Simulation summary

## tetragonal LaOCl (001)/hexagonal WSe2 (0001) heterojunction
r²SCAN+rVV10 with HSE06 band edges results
VBO (LaOCl − WSe2): -2.93 eV
CBO (LaOCl − WSe2): 1.26 eV

## hexagonal Cd (0001)/cubic CdF2 (111) stack
r²SCAN+rVV10 with HSE06 band edges results
remark: this method failed a lab check: a barrier's change between two metals on one substrate
φBn: 0.226 eV
φBp: 5.00 eV